Simulation summary

[PBEsol] rutile niobium dioxide: density of states within about 0.2 eV of the Fermi level = 0.499 states/eV per atom
[HSE03] Al4 Lu1 Pd5 in P4/mmm, no. 123 (remark: doubtful): density of states within about 0.2 eV of the Fermi level = 0.332 states/eV per atom
[PBEsol+SOC] Ga3 Mg3 Pd1 Sn2 in P-62m, no. 189: density of states within about 0.2 eV of the Fermi level = 0.348 states/eV per atom
[vdW-DF3-opt1] Bi1 In2 Ni1 Pd1 in P3m1, no. 156: density of states within about 0.2 eV of the Fermi level = 0.515 states/eV per atom
[LDA+U] Li2 Na1 O4 W1 in I-42m, no. 121: density of states within about 0.2 eV of the Fermi level = 0.490 states/eV per atom
[LDA] Cu1 Hf1 Ni1 Sn4 Zr1 in Pmm2, no. 25: density of states within about 0.2 eV of the Fermi level = 0.569 states/eV per atom
[LDA] alpha-diplatinum silicide: density of states within about 0.2 eV of the Fermi level = 0.252 states/eV per atom, mean Fermi velocity = 10.46 10⁵ m/s
[HSE06] BaCaMn4Sb4 in Pm, on the lattice of BaCaMn4Bi4: density of states within about 0.2 eV of the Fermi level = 0.253 states/eV per atom, spin polarisation near the Fermi level = 54.45 %, largest spin moment on one atom = 4.319 μB
[mBEEF] A15 V3Pd, +1.5% uniaxial strain parallel to [111]: density of states within about 0.2 eV of the Fermi level = 1.491 states/eV per atom
[LDA] Al5 Au1 Mn4 in P4/mmm, no. 123: density of states within about 0.2 eV of the Fermi level = 0.552 states/eV per atom, spin polarisation near the Fermi level = -36.78 %, largest spin moment on one atom = 2.066 μB, magnetocrystalline anisotropy (positive for an easy axis) = 0.122 meV/atom, magnetocrystalline anisotropy per volume (positive for an easy axis) = 1.468 MJ/m³, orbital moment of the most magnetic element = 0.049 μB
[SCAN] Co5 Ir1 Mo2 in Amm2, no. 38, under +2.25% shear between [010] and [100]: density of states within about 0.2 eV of the Fermi level = 0.546 states/eV per atom, spin polarisation near the Fermi level = 18.67 %, largest spin moment on one atom = 1.169 μB
[PBEsol] Ni7 W1 in P-6m2, no. 187, +3% uniaxial deformation along [1-100], cell otherwise fixed: density of states within about 0.2 eV of the Fermi level = 1.038 states/eV per atom, energy relative to the unstrained cell = 11.04 meV/atom, uniaxial stress, positive in tension = 10.59 GPa
[MS-PBEl] Co2 Ge1 Ru1 Si2 in Amm2, no. 38: density of states within about 0.2 eV of the Fermi level = 0.228 states/eV per atom, spin polarisation near the Fermi level = 34.40 %, largest spin moment on one atom = 0.963 μB
[BEEF-vdW] Mo3 Ti1 in Fm-3m, no. 225, (111) plane strained biaxially by +1%: density of states within about 0.2 eV of the Fermi level = 0.835 states/eV per atom, mean Fermi velocity = 5.412 10⁵ m/s, energy relative to the unstrained cell = 2.330 meV/atom, mean in-plane stress, positive in tension = 2.688 GPa
[LDA] Pt2PbGa2 in P63/mmc: density of states within about 0.2 eV of the Fermi level = 0.337 states/eV per atom
[LAK] Si6 V1 W2 in Immm, no. 71, pressurized to 16 GPa: density of states within about 0.2 eV of the Fermi level = 0.258 states/eV per atom